[PBEsol on rescaled r2SCAN geometries] nickel monoaluminide (Pm3̄m), freestanding 1.21-nm-thick (110)-oriented thin film, 6 atomic layers, with 8.6 H atoms/nm² adsorbed in an ordered layer on the top face (remark: this method missed its lab check on elements' work functions): (Φ_top + Φ_bottom)/2 = 4.60 eV
[scalar-relativistic LDA] single gas-phase pair of neutral Na and Ba atoms, lowest electronic state found, relative to the separate atoms (remark: not checked against measurements): energy relative to the separated atoms at R = 0.2 Å = 10659.9 eV, energy relative to the separated atoms at R = 0.25 Å = 6566.7 eV, energy relative to the separated atoms at R = 0.3 Å = 4362.8 eV, energy relative to the separated atoms at R = 0.35 Å = 3022.7 eV, energy relative to the separated atoms at R = 0.4 Å = 2131.8 eV, energy relative to the separated atoms at R = 0.45 Å = 1540.4 eV
[DFT (PBEsol)] perovskite modification of CaHfO₃, (111) film at -2% biaxial strain, space group P21/c, pseudocubic axes a ≤ b ≤ c, single domain at 0 K and fixed strain (remark: not checked against measurements): through-thickness large-signal dielectric constant κ for a ±1 MV/cm field swing = 31.3, out-of-plane polarization change ΔP_⊥ under an applied field of 1 MV/cm = 2.69 μC/cm2, out-of-plane W_st at 1 MV/cm = 1.34 J/cm³
[r2SCAN+rVV10] Mo(110) (clean), band of the in-plane vibration of H bonded to three Mo (mixed with the up-and-down vibration of H bonded to three Mo; the higher in wavenumber of 2 such; one mode per cell) at the reacting site before the step F* + H* → HF (earlier: HF dissociates at a bond to H), 1.1 nm² cell (remark: such values missed their lab check in r2SCAN+rVV10): ν̃_harm = 857 cm-1, harmonic vibrational frequency upon H-to-D isotopic substitution = 607 cm-1
[r2SCAN meta-GGA] wurtzite aluminum nitride, Ge replacing Al adjacent to O replacing N (Ge_{Al}–O_{N}), charge 0, atom: Al with 1 O at 1.81 Å and 3 N at 1.89 to 1.90 Å, 1.8 Å from the defect: net Bader charge on Al in the ground state = 2.42 e, change in Al Bader charge relative to the perfect crystal = 0.01 e
[PBEsol ΔSCF on r2SCAN+rVV10 geometries] bare Si(100) in the p(2×2) buckled-dimer reconstruction, O atom (in CO; bonded to C) of reacted W(CO)6 (split into C5O5W (on Si) and CO (on Si)), coverage 0.85 per nm² (remark: its lab check passed, but had no case like this; other products may be lower; less sure, as electrons probably drifted into a level that the hole pulls down): O 1s binding energy (referenced to the vacuum level of the adsorbate-free surface, calibrated to one measured line) = 538.32 eV
[r2SCAN+rVV10] single layer of SnS-type GeS, at +2% strain along the zigzag axis with the other axis held, uniform polarization reversal at fixed lattice, s is the path length over all atoms (remark: not checked against measurements): energy at reaction coordinate s = 0.21 Å with respect to the initial structure = 101.6 meV per 4-atom cell, energy at reaction coordinate s = 0.43 Å with respect to the initial structure = 359.2 meV per 4-atom cell, energy at reaction coordinate s = 0.71 Å with respect to the initial structure = 568.8 meV per 4-atom cell, energy at reaction coordinate s = 1.18 Å with respect to the initial structure = 275.4 meV per 4-atom cell, energy at reaction coordinate s = 1.52 Å with respect to the initial structure = 239.8 meV per 4-atom cell
[DFT (PBEsol)] (Sr, Si)-codoped w-AlN with Sr on 4.17% and Si on 4.17% of cation sites, stress-free, one quasi-random Al44Sr2Si2N48 cell (remark: the same calculation in r2SCAN+rVV10 missed its lab check): high-frequency relative permittivity ε_∞ perpendicular to c = 4.70, ε∞ (E ∥ c) = 4.89
[r2SCAN meta-GGA] interstitially incorporated oxygen in a W(001)/Hf₀.₅Zr₀.₅O₂ (orthorhombic)/W(001) trilayer, 6.6 Å from the electrode's outer plane at interface 1, in the orthorhombic Hf0.5Zr0.5O2, 7.5×10¹³ per cm² (remark: one site in one model; the defect moves or rebonds away from this site; includes a wider rearrangement of the stack; only one void was searched; not checked against measurements): formation energy at the metal gate Fermi level, chemical potential from O₂ molecules = -5.11 eV
[rev-vdW-DF2] dissociation step *SiClN(CH₃)₂ → *N(CH₃)₂ + *SiCl on the (111) facet of NiSi terminated by both Ni and Si (remark: the saddle has no imaginary mode on a rigid slab; the barrier may be too low, as DFT didn't follow the whole path): N-Si bond length in the transition state (breaking bond) = 3.31 angstrom, q_Bader(ads) at the TS = -0.81 e, zero-point energy correction to the forward activation energy = -0.03 eV
[transition-state theory on r2SCAN+rVV10 (no better than guessing on published processes)] adsorbate-free Mo(110) against non-crystalline Si₃N₄ with 4.3 NH₂ and 4.3 NH per square nanometre, initial uptake of bis(tert-butylimido)bis(dimethylamido)molybdenum after the inhibitor bis(dimethylamino)dimethylsilane (100 Pa; a layer with a one-molecule gap in each cell wherever it stays), precursor at 10 Pa (remark: this method missed its lab check on sticking probabilities; first steps on ideal surfaces, not a film's selectivity; one patch of a glass that a learned potential made; the slab has a lower form; this approach missed its lab check on selectivity; uptake on Mo(110) is rough): log10 of the uptake rate ratio of Mo(110) to Si₃N₄ at 150 °C = 4.6
[DFT-LDA] anatase TiO2 with 2 Al for Ti and 2 Cl for O in 8 formula units, lowest arrangement found, stress-free, space group P-1, the ideal anatase cell's axes a ≤ b, single domain at 0 K and fixed strain (remark: the same calculation in r2SCAN+rVV10 missed its lab check): mean static relative permittivity = 20.4, static k-value in the a direction = 21.0, b-axis static dielectric constant = 26.5, ε_c(0) = 13.8
[HSE06 hybrid DFT] monoclinic hafnium dioxide (P2₁/c), N replacing O adjacent to a vacant O site (N_{O}–Va_{O}), charge 0, spin 1/2, on the O site with 4 Hf at a mean 2.20 Å and the O site with 3 Hf at a mean 2.08 Å, about C1 symmetry, nucleus: Hf with 7 O at 2.05 to 2.25 Å, 3.37 Å from the atom with the most spin (remark: hardly checked against measurements for such a metal; the orbital term is left out, and may be large; the isotropic part lacks core polarization): A_iso(¹⁷⁷Hf) = 17.2 MHz, axial part (A∥ − A_iso)/2 of the ¹⁷⁷Hf hyperfine tensor = 0.43 MHz
[CCSD(T)//ωB97X-D3(BJ)] the gas-phase dissociative electron attachment e⁻ + NBr2 → NBr + Br⁻ (remark: not checked against measurements): thermochemical threshold at 0 K = -1.74 eV
[ωB97M-V/C-PCM//B3LYP-D4] the aqueous cleavage of the Ga-N bond of [Ga(OH)3-NH2]⁻ (a cluster model of GaN in an alkali) by acid hydrolysis with H3O⁺, 3 further explicit waters, etchant at 1 mol/L, hydrolysis (remark: this method missed its lab check; includes the metal's uptake of water; the metal may hold too few waters): relative Gibbs energy of the pre-reactive complex (25 °C, separated reactants as zero) = -113.7 kJ mol⁻¹, Gibbs energy of activation Δ‡G from separated reactants (gallium–nitrogen bond cleavage, T = 25 °C) = -79.4 kJ mol⁻¹, G(product complex) − G(separated reactants) at 25 °C = -112.0 kJ mol⁻¹
[DD-RSH-CAM] cubic boron arsenide (F4̄3m), Cr replacing B (Cr_{B}) (remark: less sure for a partly filled d or f shell; this method missed its lab check): transition level ε(+1/0) measured from the VBM = 0.37 eV, transition level ε(+1/0) measured down from the CBM = 1.43 eV, transition level ε(0/−1) measured from the VBM = 1.22 eV, transition level ε(0/−1) measured down from the CBM = 0.57 eV
[r2SCAN with semicore states] amorphous InGaZnO_x (In/Ga/Zn molar ratio 1/1/4), O atom (bonded to 1 In, 1 Ga and 1 Zn at 1.87 to 2.10 Å), defect-free, quenched sample 1 (remark: such values missed their lab check; a learned potential made the glass): ¹⁷O quadrupolar coupling constant C_Q = 5.41 MHz
[r2SCAN-D4//ωB97X-D3(BJ)] gas-phase ion-pair formation e⁻ + AsMe2(iPr) → AsMe2⁻ + iPr⁺ + e⁻ (remark: not checked against measurements): thermochemical threshold at 0 K = 9.12 eV
[r2SCAN+rVV10] monoclinic ZrO₂ of space group P21/c doped with Y (6.25% of cation sites) and Sc (6.25% of cation sites), compensated by vacancies on 3.12% of O sites, stress-free, one quasi-random Zr28Y2Sc2O62 cell: mean BEC of Y = 3.96 e, mean BEC of Zr = 5.22 e, mean BEC of Sc = 3.90 e, mean BEC of O = -2.61 e
[transition-state theory on optB88-vdW//r2SCAN+rVV10] bare Cu(111) slab, reaction MoCl5 → MoCl4* + Cl* at a full inhibitor layer of pyridine (bound by pyridine → C5H4N* + ½ H2; 4.7 per nm²), 1.48 nm² cell, gas at 10 Pa (remark: not checked against measurements; a product has no bond to the surface, and might desorb; each molecule is taken to wait as the bound ion; from a constrained structure, not a true saddle; the inhibitors move aside, over an unknown barrier; the top may be a constrained point on the way into the layer; with estimated vibrations): log10 of the backward rate constant (s⁻¹) at 400 °C = 7.4
[r2SCAN+rVV10] H-terminated Si(001)-(2×1) under +1.5% in-plane strain, reaction C (second layer) + Si (top layer) → C (top layer) + Si (second layer) (direct exchange between the top two layers; the two bonded atoms swap places directly, with no adatom or vacancy to help), 2.44 nm² cell (remark: not checked against measurements): reaction energy ΔE = -0.57 eV
[transition-state theory on rev-vdW-DF2//r2SCAN+rVV10] methylated a-SiO₂ (SiOCH model) with 2.8 Si-CH₃ and 1.4 OH per nm², reaction O-H* + Ru(cymene)(chd) → O-Ru(chd)(cymene·H)* (Ru(cymene)(chd) = (1,3-cyclohexadiene)(p-cymene)ruthenium) at a full inhibitor layer of acetic acid (bound by AcOH + OH* → C2H3O2* + H2O; 0.7 per nm²), 1.45 nm² cell, gas at 10 Pa (remark: not checked against measurements; an unconfirmed saddle; one patch of a glass that a learned potential made; the product can fall back, so it assumes a further step that takes 1 s; the slab may have a lower form; with estimated vibrations): log10 of the net turnover frequency in s⁻¹ at 150 °C, neglecting competing reactions = -26.6, log10 of the net turnover frequency in s⁻¹ at 250 °C, neglecting competing reactions = -24.7, log10 of the net turnover frequency in s⁻¹ at 350 °C, neglecting competing reactions = -23.3
[scalar-relativistic r2SCAN] an isolated pair of neutral Si and Au atoms, lowest electronic state found, relative to the separate atoms (remark: not checked against measurements): energy relative to the separated atoms at R = 2 Å = -2.916 eV
[ωB97M-V//ωB97X-D3(BJ)] the gas-phase dissociation Ta(vinyl)Cl4 → TaCl4 + C2H3 (remark: not checked against measurements): D_0 = 2.64 eV